Computed values

polar orthorhombic (Pca21) HfO2 with Y on 6.25% of the cation sites, compensating vacancies on 1.56% of the O sites and uncompensated vacancies on 3.12% of the O sites, stress-free, one quasi-random Hf30Y2O61 cell | r2SCAN+rVV10 (remark: an electronic state is unsure) | average effective coordination number of Y 6.4 | average bond distance of Y to its bonded neighbors 2.256 Å | average effective coordination number of Hf 6.5 | average bond distance of Hf to its bonded neighbors 2.125 Å | average effective coordination number of O 3.4 | average bond distance of O to its bonded neighbors 2.130 Å
product complex of the gas-phase reaction Si(CH3)3(NHSi(CH3)3) + Si(OH)2(OSiH3)2 → Si(CH3)3(OSi(OH)(OSiH3)2) + Si(CH3)3(NH2), singlet; second reactant: a molecular model of a geminal silanol; surface modeled: silica | ωB97X-D3(BJ) | hydrogen–nitrogen distance for the bond that the reaction forms 1.01 Å | H–N Mayer BO (bond made in the reaction) 0.94